PET-OMAD-S (machine-learned potential) gives Nb2W3 (space group Fmmm) a lowest optical phonon frequency at Γ (imaginary shown as negative) of 70.24 cm^-1.